DFT results

r2SCAN gives a (10-10) film of AuS (about 10 Å thick, with Te for the outermost S) a DOS near E_F (about ±0.2 eV) of 0.846 states/eV per atom.
BLYP gives the V_La (q = 0) defect in LaRh₃B₂ [No. 191] (periodic cell with 36 atoms) a DOS near E_F (about ±0.4 eV) of 0.414 states/eV per atom.
LDA gives InGaSeTe [Pm] (remark: doubtful: it includes the strain energy of another functional's geometry) a formation energy from the elements of -0.37 eV/atom.
PBE predicts that the In₃P₂As(100) surface [No. 44] (6.3 Å thick) has an ionization potential (IP) of 4.99 eV.
SevenNet-l3i5 (machine-learned potential) predicts that Hf2TiSiO8 [Imm2] has a volume of 11.0 Å3/atom.
PBE predicts that the AgCuAs₂S₂(100) surface [No. 31] (7.8 Å thick) (remark: doubtful: the gap is so narrow that the bands may be crossed or inverted) has a theoretical E_gap of 0.04 eV.
PBE+D3 predicts that 1H-CaAlSi has a DOS near E_F (about ±0.2 eV) of 0.319 states/eV per atom and a mean Fermi velocity ⟨v_F⟩ of 6.905 10⁵ m/s.
PBE predicts that Ga₇HgAs₈ [No. 115] (distant dopant pair) has a d_min(Hg–Hg) of 5.877 Å.